Compound & Space group & Theory & Result \\
\hline
Ca$_{3}$Ag$_{11}$ & Immm & r²SCAN & bulk resistivity times mean free path along the axis where the product is largest 18.0 ×10⁻¹⁶ Ω m² \\
Ca$_{3}$Pt$_{2}$Ge$_{3}$ & Cmcm & r²SCAN & bulk resistivity times mean free path along the axis where the product is largest 41.4 ×10⁻¹⁶ Ω m² \\
MnTeSe$_{4}$ & C2/m & r2SCAN+rVV10 & bulk resistivity times mean free path along the axis where the product is largest 73.7 ×10⁻¹⁶ Ω m²; transport spin polarisation 84 % \\
CaAu$_{2}$ & P6$_{3}$/mmc & r²SCAN & bulk resistivity times mean free path along the axis where the product is largest 19.7 ×10⁻¹⁶ Ω m² \\
Zr3Ti2In3 & P63/mcm & r²SCAN & bulk resistivity times mean free path along the axis where the product is largest 42.9 ×10⁻¹⁶ Ω m²; transport spin polarisation -29 % \\
Sc$_{4}$SnGeN & Cmcm & r²SCAN & bulk resistivity times mean free path along the axis where the product is largest 32.4 ×10⁻¹⁶ Ω m²; transport spin polarisation 16 % \\
LaFePdSb$_{2}$ & P2$_{1}$/m & r²SCAN & bulk resistivity times mean free path along the axis where the product is largest 47.9 ×10⁻¹⁶ Ω m² \\
Ca$_{3}$Pd$_{9}$GeB$_{2}$ & P$\bar{3}$m1 & r²SCAN & bulk resistivity times mean free path along the axis where the product is largest 25.4 ×10⁻¹⁶ Ω m² \\
YTaPt$_{6}$ & P4/mmm & r²SCAN & bulk resistivity times mean free path along the axis where the product is largest 75.7 ×10⁻¹⁶ Ω m² \\
Ba$_{2}$Pd$_{3}$PtIn$_{4}$ & P$\bar{4}$m2 & r²SCAN & bulk resistivity times mean free path along the axis where the product is largest 40.7 ×10⁻¹⁶ Ω m² \\
La$_{5}$GeBi$_{2}$ & Pbam & r2SCAN+rVV10 & bulk resistivity times mean free path along the axis where the product is largest 62.5 ×10⁻¹⁶ Ω m² \\
Rh$_{5}$GaAl$_{2}$ & Pbam & r²SCAN & bulk resistivity times mean free path along the axis where the product is largest 26.3 ×10⁻¹⁶ Ω m² \\
Hf$_{2}$Pd$_{2}$Ge & P4/mbm & r²SCAN & bulk resistivity times mean free path along the axis where the product is largest 38.5 ×10⁻¹⁶ Ω m² \\
Ta$_{2}$Nb$_{4}$In$_{3}$C$_{3}$ & C2/c & r²SCAN & bulk resistivity times mean free path along the axis where the product is largest 26.2 ×10⁻¹⁶ Ω m² \\
AgSb$_{5}$ & Cmmm & r2SCAN+rVV10 & bulk resistivity times mean free path along the axis where the product is largest 12.3 ×10⁻¹⁶ Ω m² \\
ordered RhSn$_{0.5}$Ge$_{0.5}$ & Pmmn & r²SCAN & bulk resistivity times mean free path along the axis where the product is largest 21.4 ×10⁻¹⁶ Ω m² \\